Calculated properties

With PBEsol, we obtain for the Mg5Zr4 (110) surface in I4/mmm (film thickness 13.9 Å) a calculated energy gap of 0.00 eV.